Simulation summary

With DFT-PBEsol, we obtain for CsRbAuF6 (Cm) (+1% biaxial strain in the (010) plane) an energy relative to the unstrained structure of 0.402 meV atom⁻¹ and a mean in-plane stress σ∥ (positive = tensile) of 0.322 GPa. With rVV10, we obtain for WO₂Cl₂ (tungsten(VI) dichloride dioxide) (Pmc2₁, orthorhombic) (-1% biaxial strain parallel to (100)) an energy relative to the unstrained structure of 2.243 meV atom⁻¹ and a mean in-plane stress σ∥ (positive = tensile) of -1.569 GPa. Calculations on Zn₂Hg₄Se₅Te (P3m1, trigonal) (+1% biaxial strain parallel to (101̄0)) with DFT (r2SCAN) yield an energy relative to the unstrained structure of 1.184 meV atom⁻¹ and a mean in-plane stress σ∥ (positive = tensile) of 0.714 GPa. Calculations on Cd3Hg2S5 (R3m) (-3% uniaxial strain along [0001], other dimensions held) with PBEsol+D3 yield an energy relative to the unstrained structure of 6.538 meV atom⁻¹ and a uniaxial stress σ (positive in tension) of -2.857 GPa. Calculations on ZnMoN₂ (P6₃/mmc, hexagonal) (+0.75% biaxial strain parallel to (101̄0)) with DFT-PBEsol yield an energy relative to the unstrained structure of 1.770 meV atom⁻¹ and a mean in-plane stress σ∥ (positive = tensile) of 3.861 GPa. Calculations on Ba3As2P4N8O6 (P-1) (+2.4% uniaxial strain along [001], other dimensions held) with DFT (r2SCAN) yield an energy relative to the unstrained structure of 4.900 meV atom⁻¹ and a uniaxial stress σ (positive in tension) of 4.641 GPa. Calculations on open-framework Si (Si24) (Cmcm) (-0.5% biaxial strain in the (010) plane) with SCAN+rVV10 yield an energy relative to the unstrained structure of 0.686 meV atom⁻¹ and a mean in-plane stress σ∥ (positive = tensile) of -0.972 GPa. Calculations on zinc-blende gallium nitride (-2% biaxial strain parallel to (110)) with PBEsol+D3(BJ) yield an energy relative to the unstrained structure of 12.64 meV atom⁻¹ and a mean in-plane stress σ∥ (positive = tensile) of -8.374 GPa. Calculations on CdHg₂Zn₂Se₅ (R3m, rhombohedral) (+2.4% biaxial strain parallel to (0001)) with PET-OMAD-S (machine-learned potential) yield an energy relative to the unstrained structure of 8.134 meV atom⁻¹ and a mean in-plane stress σ∥ (positive = tensile) of 2.056 GPa. Calculations on LiAgGa₂Te₄ (I4̄, tetragonal) (+1.2% uniaxial deformation along [110]) with r²SCAN+D4 yield an energy relative to the unstrained structure of 0.541 meV atom⁻¹ and a uniaxial stress σ (positive in tension) of 0.480 GPa. Calculations on Ta₆NiPt₃ (Amm2, orthorhombic) (+0.75% biaxial strain parallel to (100)) with PET-OMat-S (machine-learned potential) yield an energy relative to the unstrained structure of 2.201 meV atom⁻¹ and a mean in-plane stress σ∥ (positive = tensile) of 2.762 GPa. With MACE-MPA-0 (machine-learned potential), we obtain for half-Heusler NbIrSn (-0.8% biaxial strain parallel to (001)) an energy relative to the unstrained structure of 1.770 meV atom⁻¹ and a mean in-plane stress σ∥ (positive = tensile) of -1.731 GPa.